Simulation summary

Task: estimate the harmonic transition-state theory on optB88-vdW//rev-vdW-DF2 result for (CH3)2NNH2* → CH3N(CH2)NH2* + H* on Ir(111) precovered with 7.8 CO/nm² (1.03 nm² surface supercell) (remark: the same calculation in rev-vdW-DF2 missed its lab check on clean surfaces' barriers; the layer rearranges into a higher form than its reference, and a lower one may exist; any barrier to entering the layer is left out; may be too fast, as any rise to the separated fragments isn't counted).
Answer: common logarithm of the reaction probability per surface collision from the gas phase at 300 °C, layer blocking not included -6.8

Task: estimate the HSE result for the V_Te–V_Zn pair in zinc-blende ZnTe (ground-state structure at each charge state q) (remark: not checked against measurements).
Answer: lowest eigenvalue of the elastic dipole tensor in charge state -2, with the Fermi level at the VBM (positive for lattice expansion) -13.5 eV, elastic dipole P_mid (intermediate eigenvalue, positive for outward expansion of the crystal), charge -2, E_F = VBM -7.7 eV and highest elastic dipole principal value for the defect with charge -2, Fermi level at the top of the valence band (expansion positive) -6.3 eV

Q: What does r²SCAN-D4/SMD//B3LYP-D4 give for neutral hydrolysis in water of the Si–C linkage in Si(OH)3–C6H5 (cluster model of a low-k film as made or after plasma exposure) (adduct-free direct route in pure H₂O, 3 explicit waters in addition to the reactants) (remark: this method missed its lab check)?
A: The ΔG of the reactant complex vs. separated reactants (25 °C) is 2.2 kJ/mol, the relative Gibbs energy of the TS referenced to separated reactants (Si–O bond forms, Si–C bond breaks, 4 H transfers, 25 °C) is 142.5 kJ/mol and the relative Gibbs energy of the post-reaction complex (25 °C, separated reactants as zero) is -87.0 kJ/mol.

Task: estimate the RPBE result for magnesium at the coherent Rh(111)//Ru(0001) interphase boundary (one solute per 0.75 nm² of interface, lattice-matched at 1:1 surface cells with a 0° twist, mismatch strain of -0.6% and -0.6% taken up by Ru) (remark: not checked against measurements; an idealized interface, with no sites tried inside the Ru).
Answer: min E_seg vs. substitutional solute in bulk Rh (E_seg < 0: segregation favored) 0.00 eV

Task: estimate the HSE06 on r²SCAN geometries result for a Ga atom (bonded to 4 O; 1.94 Å from the defect) at an O vacancy (charge +2; the missing O was bonded to 2 Ga and 2 Zn; nearest metals Ga at 1.9 Å, Zn at 2.4 Å, Ga at 2.4 Å, Zn at 2.5 Å and Zn at 3.6 Å) in In-Ga-Zn oxide (amorphous, 2:1:3 metal atomic ratio) (remark: such values missed their lab check; a learned potential made the glass; includes a lasting rearrangement of the glass).
Answer: quadrupole interaction constant C_Q of the ⁷¹Ga nucleus 28.0 MHz

Q: What does DD-r²SCAN give for N_O in rhombohedral perovskite lanthanum aluminum oxide (net spin moment: 0 μB for charge +3, 1 μB for charge +2, metastable defect configuration for charge +3) (remark: a lower electronic state was found; one charge is never the lowest (negative U); one vibration describes it poorly; from an extrapolated curve; such barriers missed their lab check, and real ones can be far lower)?
A: The classical electron trapping barrier from configuration-coordinate potential energy curves, defect charge +3 before capture is 0.00 eV.

Q: What does r²SCAN with a full core hole give for an O atom (neighbours Ga at 1.81 Å (which has 4 O), Zn at 1.90 Å (4 O), Zn at 1.98 Å (4 O)) in gallium zinc oxide (amorphous, 1 Ga per 1 Zn) (quenched, defect-free, sample ID 5, 1 eV broadening applied, energy calibrant: measured ZnO peak) (remark: such values missed their lab check; a learned potential made the glass)?
A: The onset energy of the oxygen K-edge NEXAFS spectrum at the 0.25 Mb level is 532.33 eV, the absorption-weighted mean photon energy ⟨E⟩ at the O K edge from 528 to 548 eV is 538.52 eV, the position of the 1st of 2 absorption peaks at the O K edge is 534.9 eV and the O K-edge photoabsorption peak location (no. 2 of 2) is 536.5 eV.

Q: What does DLPNO-CCSD(T)/CBS//B3LYP-D4 plus ωB97M-V/SMD solvation give for the aqueous oxidation of the Si-H bond of Si(OH)3-H by H2O2 with F⁻ (stepwise oxidation by 1 molar preassociated etchant with 3 added explicit waters) (remark: this method missed its lab check)?
A: The overall free-energy barrier ΔG‡ (25 °C, largest climb from the reactants or any earlier minimum) is 90.3 kJ/mol and the log10 of the per-bond transition state theory rate in s⁻¹ at 25 °C with 1 M preformed etchant complex is -3.0.

Task: estimate the optB86b-vdW on r²SCAN geometries result for Be impurity in orthorhombic dinickel silicide (Ni2Si) (space group Pnma, orthorhombic) (element-rich limits at μ_i = μ_i(pure element) or where a vacancy formation energy reaches zero, other compounds neglected) (remark: the same calculation in r2SCAN missed its lab check).
Answer: equilibrium activation energy for diffusion by the Ni vacancy mechanism, relative to its most stable site (Ni-rich limit) 4.26 eV and activation energy for Ni-vacancy-mediated diffusion at equilibrium under Si-rich conditions, referenced to the most stable site 1.35 eV

Q: What does RPBE on rescaled r²SCAN geometries give for a free-standing (001) nanofilm (thickness 1.17 nm) of tetragonal tantalum arsenide (TaAs) (space group I4_1md, tetragonal) (8-atomic-layer asymmetric slab, ordered N adsorption on the Ta-terminated top side at 8.4 × 10¹⁴ atoms/cm², 300 K, conduction along the low-conductance in-plane <100> axis) (remark: not checked against measurements; for the clean film: a lower magnetic state may have been missed)?
A: The ballistic conductance normalized to the clean-film value in the same crystallographic direction is 1.22.

Q: What does HSE give for Pt_Ti in rutile titania (space group P4_2/mnm, tetragonal) (+1 charge state, S = 1/2, symmetry close to C1)?
A: The integrated spin density summed over all O sites is 0.75 electrons, the integrated spin density summed over all Pt sites is 0.30 electrons and the integrated spin density summed over all Ti sites is -0.05 electrons.

Q: What does r²SCAN ΔSCF on r²SCAN+rVV10 geometries give for a Cl atom (bonded to Ta, and to 2 Mo of the surface; one of 2 alike) of intact adsorbed TaCl5 on Mo(110)-(2×1) with 0.5 ML of O in threefold hollow sites (adsorbate coverage of 0.89 per nm²) (remark: not checked against measurements; at best metastable, as a reacted form is lower)?
A: The ΔE_B(Cl 2p3/2) + Φ(adsorbate-free surface), relative to the average over 5 Cl bonded to Ta in gaseous TaCl5 is -1.97 eV, the initial-state part of the Cl 2p3/2 shift (relative to Cl bonded to Ta in gaseous TaCl5, a mean over 5 such atoms, after adding the adsorbate-free surface's work function) is 0.43 eV and the final-state (screening) part of the Cl 2p3/2 shift (relative to Cl bonded to Ta in gaseous TaCl5, a mean over 5 such atoms, after adding the adsorbate-free surface's work function) is -2.40 eV.

Task: estimate the LAK on r²SCAN geometries result for an O atom (bonded to 2 In and 1 Ga; 3.04 Å from the defect) at an O vacancy with one H 3.9 Å away (charge -1; as H on metal; the missing O was bonded to 2 In and 1 Ga; the metals nearest to the vacant site are In at 1.6 Å, In at 2.0 Å, In at 2.9 Å, In at 3.5 Å and Ga at 3.5 Å) in amorphous InGaZnO4 of low density (5.24 g/cm³) (remark: such values missed their lab check; a learned potential made the glass; metals trap two of the electrons, and in HSE06 such forms are almost never as stable as charge +1).
Answer: C_Q (e²qQ/h) of ¹⁷O 3.41 MHz

Task: estimate the HSE06 ΔSCF on r²SCAN geometries result for an In atom (with a share of the trapped electrons; neighbours O at 2.12, 2.18, 2.30 and 2.52 Å; nearest metal Zn at 3.11 Å; 3.77 Å from the defect) at interstitial H (charge -1; as a hydroxyl; nearest metals Zn at 2.5 Å, Zn at 2.8 Å, In at 2.8 Å, In at 2.8 Å and Zn at 2.8 Å) in In-Ga-Zn oxide (amorphous, 5:1:3 metal atomic ratio) (remark: not checked against measurements; a learned potential made the glass; it may ionize in a larger cell; metals trap two of the electrons, and in HSE06 such forms are almost never as stable as charge +1; includes a lasting rearrangement of the glass; without the cell's charged background, about 0.2 eV higher per unit of positive charge).
Answer: In 3d XPS binding energy shift vs. the mean over In atoms in the defect-free film -1.10 eV

Q: What does r²SCAN give for C_i in diamond (carbon) (charge -1, D2 but nearly D2d symmetry, local vibrational mode: the highest of 2, mainly a stretch of C-C)?
A: The vibrational frequency in the harmonic approximation is 1926 cm⁻¹, the harmonic LVM frequency (defect carbon as ¹³C instead of ¹²C) is 1887 cm⁻¹ and the harmonic frequency with one ¹²C atom 1.29 Å from the defect's C replaced by ¹³C is 1892 cm⁻¹.

Task: estimate the LAK on r²SCAN geometries result for an O atom (bonded to 1 In, 1 Ga and 1 Zn; to 1 In, 1 Ga and 2 Zn without the defect; 1.85 Å from the defect) at interstitial H (charge +1; as a hydroxyl; nearest metals Zn at 2.4 Å, In at 2.6 Å, Zn at 2.8 Å, Ga at 3.2 Å and Ga at 3.4 Å) in In-Ga-Zn oxide (amorphous, 3:2:1 metal atomic ratio) (remark: such values missed their lab check; a learned potential made the glass).
Answer: C_Q (e²qQ/h) of ¹⁷O 3.82 MHz